Calculated properties

Calculations on Na substituting for Ca in CaRuNiSi2 [I-4m2] (1 in 5) with DFT (PBEsol) yield an energy of substitution of 1.82 eV. With rev-vdW-DF2, we obtain for a tetragonal Ba4AgIn(101) slab [P4/mmm, tetragonal] (7.9 Å thin film) a work function Φ of 2.39 eV. Calculations on orthorhombic SrCaAg3 [Cmcm, orthorhombic] with DFT (r2SCAN) yield a lattice parameter a of 4.075 Å, a cell length b of 28.18 Å, a length of lattice vector c of 4.660 Å, a density ρ of 5.603 g/cm3, an average nearest-neighbour interatomic distance of 2.958 Å and a separation of the closest pair of atoms of 2.733 Å. With vdW-DF2, we obtain for monoclinic HfTiS2Se2 [P2/m, monoclinic] a G_H of 18.66 GPa, a VRH-averaged elastic modulus E of 46.68 GPa and a Voigt-Reuss-Hill Poisson ratio ν_VRH of 0.251. Calculations on NiZn2O4 [Imma] with DFT (r2SCAN) yield a lattice parameter a of 5.752 Å, a cell length b of 5.778 Å and a length of lattice vector c of 8.511 Å. With DFT (PBEsol), we obtain for a V_Sb[0] center in tetragonal Ba7BiSb2O2 [I4/mmm, tetragonal] (relative to the pure elements, supercell of 24 atoms) an energy of formation of 3.76 eV. With BEEF-vdW, we obtain for a Cu_Pt center (4-fold site) in orthorhombic Ca2TiPt3Si4 [C222, orthorhombic] (1-in-9 replacement) a near-Fermi-level density of states (DOS, window half-width ≈ 0.4 eV) of 0.465 states/eV per atom. Calculations on a rhombohedral RuCoNi2(11-20) slab [R-3m, rhombohedral] (7.6 Å thin film) with DFT (PBEsol) yield a work function Φ of 4.56 eV. With hybrid DFT (HSE06), we obtain for LaIn3Bi2 [C2/c] a calculated band gap of 0.00 eV. Calculations on a P_Si center (next to 2 C) in tetragonal Si4C [I41/amd, tetragonal] (1-in-40 replacement) with DFT (r2SCAN) yield an energy of substitution of 0.68 eV. With hybrid DFT (HSE06), we obtain for a Ti_Si[0] center in tetragonal TiNi2Si2 [I4/mmm, tetragonal] (25-atom supercell) a near-Fermi-level density of states (DOS, window half-width ≈ 0.4 eV) of 0.475 states/eV per atom. Calculations on the (100) surface of Li2TlMnBr6 [P-1] (15.6 Å film) with DFT (PBEsol) yield a maximum local spin moment of 3.670 Bohr magnetons.